potassium tetrabromopalladate(II) (space group No. 123), (111)-oriented surface; r²SCAN+rVV10; surface energy σ 0.20 J/m^2
TiCu2 (space group Cmcm), (001) surface; r2SCAN; surface energy σ 1.81 J/m^2